compound & symmetry & system & method & result \\
\hline
Pd13Ag3 & Amm2 & V_Pd⁰ (site 3 of 7), 32-atom cell & GGA-PBEsol & density of states within about 0.4 eV of the Fermi level 1.391 states/eV per atom \\
Nb3Si5C8 & P3m1 & - & HSEsol & density of states within about 0.4 eV of the Fermi level 0.250 states/eV per atom \\
Sc6Ga2N & Fm-3m & Ge_Ga, 1 in 8 & N12 & density of states within about 0.4 eV of the Fermi level 0.873 states/eV per atom \\
UCoO4 & Imma & Cr_Co, 1 in 4 & r2SCAN meta-GGA & substitution energy -2.34 eV \\
Zr3N2 & Immm & neutral N vacancy, 35-atom cell & GGA-PBEsol & density of states within about 0.4 eV of the Fermi level 0.483 states/eV per atom \\
IrNi2 & I4/mmm & - & HSE06 hybrid DFT & bulk modulus 265 GPa \\
NbPt12Al3 & P4/mmm & V_Pt⁰ (site 1 of 5), 32-atom cell & HISS & density of states within about 0.4 eV of the Fermi level 0.318 states/eV per atom \\
Hf2TaMoNb2 & Imma & - & PET-OMat-S (machine-learned potential) & volume 19.1 Å³ per atom \\